Computed values

compound & case & method & remark & result \\
\hline
AlN(101̄0) (clean surface) & N atom (in C2H6N; bonded to 2 C, and to 2 Al of the surface) of reacted Ta(NMe2)5 (split into C8H24N4Ta (on Al and N) and C2H6N (on Al)), surface coverage 0.59 nm⁻² & PBEsol ΔSCF on r2SCAN+rVV10 geometries & not checked against measurements; other products may be lower & N 1s core-level shift referenced to N with 2 C neighbours and one Ta neighbour in Ta(NMe2)5 vapour, averaged over 5 such atoms 0.19 eV \\
hydroxylated monoclinic ZrO₂(1̄11) surface (4.5 bridging OH/nm²) & N atom (in C7H11NZr; bonded to 2 C and Zr, and to Zr of the surface) of the adsorbed product of the step O-H* + O-Zr(C5H5)(NMe2)2* → (O)2Zr(C5H5)(NMe2)* + HNMe2 (earlier: ZrCp(NMe2)3 binds at O-H and loses NMe2 as HNMe2), surface coverage 0.75 nm⁻² & r2SCAN ΔSCF on r2SCAN+rVV10 geometries & not checked against measurements; the product may have lower forms & N 1s core-level shift (CLS) vs. gas-phase CpZr(NMe2)3 N bonded to 2 C and Zr, mean of 3 alike atoms -0.24 eV; initial-state part of the N 1s shift (relative to N bonded to 2 C and Zr in gaseous ZrCp(NMe2)3, a mean over 3 such atoms) 0.78 eV; final-state (screening) part of the N 1s shift (relative to N bonded to 2 C and Zr in gaseous ZrCp(NMe2)3, a mean over 3 such atoms) -1.02 eV \\